Task: estimate the PET-OMat-S (machine-learned potential) result for Ag3Cu3Sn2 in Amm2 (-0.8% biaxial strain in the (001) plane).
Answer: strain energy 0.565 meV per atom and average in-plane stress (tensile positive) -0.638 GPa

Task: estimate the PBE+D3(BJ) result for In3GaSe3S in P3m1 (-1% biaxial strain in the (0001) plane).
Answer: cell length a 3.888 Å, lattice constant c 16.41 Å, calculated density 5.280 g/cm^3, average nearest-neighbor distance 2.577 Å, minimum first-shell distance around In 2.536 Å and d_max from In to its first coordination shell 2.783 Å

Q: What does LAK give for tetragonal HfGeO4 in P-4m2 (under 3 GPa pressure)?
A: The theoretical energy gap is 1.78 eV.

Task: estimate the LDA result for dhcp Al (under 1.5 GPa pressure) (remark: without LO-TO splitting).
Answer: ω_max(Γ) 329 cm⁻¹

Q: What does HSE06 give for chalcopyrite LiAlTe2 (fixed LiGaTe2 cell)?
A: The theoretical minimum vertical band gap is 3.211 eV.

Q: What does LDA give for rock-salt PbTe in Fm-3m (+2.4% biaxial strain parallel to (111), zero out-of-plane strain)?
A: The min. optical phonon freq. at Γ (imag. as negative) is 15.49 cm⁻¹.

Task: estimate the PBEsol result for monoclinic PtPd2NiSi4 in Pm (+1.5% uniaxial strain parallel to [010]).
Answer: D(E) averaged from about 0.2 eV below to about 0.2 eV above EF 0.288 states/eV per atom

Q: What does PBEsol give for orthorhombic WMoO6 in Pmm2 (-0.75% uniaxial strain parallel to [001]) (remark: doubtful: the gap is so narrow that the bands may be inverted)?
A: The harmonic average of the effective mass of holes over crystal directions is 1.642 m_e.